First-principles data

Calculations on the (11-20) surface of InGa2B2Sb5 [R3m] (4.1 Å film) with optPBE-vdW yield an ionization energy of 5.2 eV.

With PBEsol+DMFT, we obtain for a (110)-oriented RhCo surface [#123] (thickness t = 9.2 Å) a largest lasting moment of a d shell in the paramagnet of 1.551 μB, a largest instantaneous moment of a d shell of 1.907 μB and a mass enhancement of the quasiparticles of 3.006.